First-principles data

The reaction [C2H2N3]* + HfCp(NMe2)3 → NMe2* + [C2H2N3]Hf(C5H5)(NMe2)2 (HfCp(NMe2)3 = (cyclopentadienyl)tris(dimethylamido)hafnium) at a full inhibitor layer of 1,2,4-triazole (bound by triazole + OH* → C2H2N3* + H2O; 3.4 per nm²), less one molecule per cell, on a-SiO₂ with an OH site density of 4.1 sites/nm² (1.45 nm² periodic slab model) was studied in HSE06-D3(BJ)//r2SCAN+rVV10 (remark: not checked against measurements; a higher saddle may lie on the way; an unconfirmed saddle; one patch of a glass that a learned potential made; the slab has a lower form), where its TS energy relative to separated reactants equals -0.28 eV and its barrier height measured from the adsorbed state equals 0.70 eV.